{"formula": "AlCo", "sg": "P-3m1, trigonal", "case": "tin-on-aluminum substitution (next to 9 Al and 3 Co), 16.7% Sn", "xc": "GGA-PBEsol", "lattice parameter a [Å]": 2.742, "length of lattice vector c [Å]": 12.63, "average distance from the dopant site to its 12 nearest neighbors [Å]": 2.894, "change in average atomic volume [%]": 7.674}
{"formula": "ordered In0.5Ga0.5Sb", "sg": "P3m1, trigonal", "case": "selenium-on-antimony substitution (next to 3 Ga and 1 In), 25% Se", "xc": "GGA-PBEsol", "lattice parameter a [Å]": 4.504, "length of lattice vector c [Å]": 7.054, "average distance from the dopant site to its 4 nearest neighbors [Å]": 2.647, "change in average atomic volume [%]": -1.872}
{"formula": "perovskite SnBaO3", "case": "lanthanum-on-barium substitution, 1 in 8", "xc": "GGA-PBEsol", "lattice parameter a [Å]": 4.139, "average distance from the dopant site to its 12 nearest neighbors [Å]": 2.812, "change in average atomic volume [%]": 1.026}
{"formula": "SnTiS2Se2", "sg": "Pm, monoclinic", "xc": "PBE+D3(BJ)", "lattice parameter a [Å]": 5.728, "cell parameter along the b axis [Å]": 3.572, "length of lattice vector c [Å]": 6.423, "theoretical density [g cm⁻³]": 4.910, "average distance from each atom to its closest neighbor [Å]": 2.506, "lattice parameter β (conventional cell) [degrees]": 90.45}
{"formula": "ordered In0.5Ga0.5N", "sg": "P-4m2, tetragonal", "xc": "GGA-PBEsol", "lattice parameter a [Å]": 3.336, "length of lattice vector c [Å]": 4.783}
{"formula": "GeSn5N8", "sg": "F-43m", "case": "Sb substituting for Sn (4-fold site), 20% Sb", "xc": "r²SCAN", "lattice parameter a [Å]": 8.990, "average distance from the dopant site to its 4 nearest neighbors [Å]": 2.095, "change in average atomic volume [%]": 2.445}
{"formula": "ScGeSbTe4", "sg": "R3m", "case": "Mg substituting for Sb, 1 in 4", "xc": "r2SCAN+rVV10", "lattice parameter a [Å]": 4.133, "length of lattice vector c [Å]": 42.41, "average distance from the dopant site to its 6 nearest neighbors [Å]": 2.997, "change in average atomic volume [%]": -0.869}
{"formula": "ZrTiSe2Te2", "sg": "P2/m", "case": "under -0.8% of biaxial strain in the (001) plane (on the ordered crystal's own axes)", "xc": "PBE+D3(BJ)", "lattice parameter a [Å]": 6.215, "cell parameter along the b axis [Å]": 3.646, "length of lattice vector c [Å]": 6.453}
{"formula": "Hf5C2N3", "sg": "C2/m, monoclinic", "case": "sulfur-on-carbon substitution, 1 in 6", "xc": "r²SCAN", "lattice parameter a [Å]": 5.662, "cell parameter along the b axis [Å]": 3.270, "length of lattice vector c [Å]": 13.39, "average distance from the dopant site to its 6 nearest neighbors [Å]": 2.495, "change in average atomic volume [%]": 2.502}
{"formula": "TaNbC2", "sg": "R-3m", "xc": "GGA-PBEsol", "lattice parameter a [Å]": 3.144, "length of lattice vector c [Å]": 15.40}
{"formula": "Al2GaInN4", "sg": "P-42m, tetragonal", "case": "zinc-on-gallium substitution, 1 in 4", "xc": "r²SCAN", "lattice parameter a [Å]": 4.545, "length of lattice vector c [Å]": 4.600, "average distance from the dopant site to its 4 nearest neighbors [Å]": 2.050, "change in average atomic volume [%]": 0.370}
{"formula": "Zn3InGaO6", "sg": "R3m", "xc": "GGA-PBEsol", "lattice parameter a [Å]": 3.289, "length of lattice vector c [Å]": 41.38}
{"formula": "ordered GaP0.5Sb0.5", "sg": "P3m1, trigonal", "case": "tin-on-antimony substitution, 1 in 9", "xc": "GGA-PBEsol", "lattice parameter a [Å]": 4.048, "length of lattice vector c [Å]": 6.781, "average distance from the dopant site to its 4 nearest neighbors [Å]": 2.557, "change in average atomic volume [%]": -0.318}
{"formula": "GaInSc2O6", "sg": "R3, rhombohedral", "case": "tin-on-gallium substitution, 1 in 4", "xc": "GGA-PBE", "lattice parameter a [Å]": 5.383, "length of lattice vector c [Å]": 14.43, "average distance from the dopant site to its 6 nearest neighbors [Å]": 2.134, "change in average atomic volume [%]": 2.397}
{"formula": "Sn4Pb2S3Se3", "sg": "Pm, monoclinic", "xc": "GGA-PBEsol", "lattice parameter a [Å]": 7.229, "cell parameter along the b axis [Å]": 4.173, "length of lattice vector c [Å]": 10.21}
{"formula": "MoWTe2SSe", "sg": "P1, triclinic", "xc": "r2SCAN+D3(BJ)", "lattice parameter a [Å]": 3.379, "cell parameter along the b axis [Å]": 5.817, "length of lattice vector c [Å]": 14.18}